First-principles data

r2SCAN+U+V (U and V by linear response) run on CsNiBr3 [P63/mmc], element: Ni finished: largest moment of an atom by r2SCAN+U+V = 1.72 μB
r2SCAN+U+V (U and V by linear response) run on LiMnScSe3 [P6322, #182], element: Mn finished: largest moment of an atom by r2SCAN+U+V = 4.56 μB
r2SCAN+U+V (U and V by linear response) run on K2CuMnF6 [Cmc21, #36], element: Cu finished: largest moment of an atom by r2SCAN+U+V = 4.17 μB
r2SCAN+U+V (U and V by linear response) run on Li4Fe3AlO8 [R-3m] finished: largest moment of an atom by r2SCAN+U+V = 4.03 μB
r2SCAN+U+V (U and V by linear response) run on Sr2CoO2Cl2 [I4/mmm], element: Co finished: largest moment of an atom by r2SCAN+U+V = 2.55 μB
r2SCAN+U+V (U and V by linear response) run on CoICl [Cc, #9], element: Co finished: largest moment of an atom by r2SCAN+U+V = 2.65 μB
r2SCAN+U+V (U and V by linear response) run on Cr2F5 [P-1, #2], element: Cr finished: largest moment of an atom by r2SCAN+U+V = 3.04 μB
r2SCAN+U+V (U and V by linear response) run on KNiCl3 [Pnma, #62], element: Ni finished: largest moment of an atom by r2SCAN+U+V = 1.75 μB
r2SCAN+U+V (U and V by linear response) run on Co2Mn3F10 [C2/m], element: Mn finished: largest moment of an atom by r2SCAN+U+V = 4.29 μB
r2SCAN+U+V (U and V by linear response) run on Co3F8 [C2/m, #12], element: Co finished: largest moment of an atom by r2SCAN+U+V = 3.13 μB
r2SCAN+U+V (U and V by linear response) run on Cs2CoPdF6 [P4/mmm], element: Pd finished: largest moment of an atom by r2SCAN+U+V = 2.67 μB
r2SCAN+U+V (U and V by linear response) run on CsMnI3 [P63/mmc, #194] finished: largest moment of an atom by r2SCAN+U+V = 4.69 μB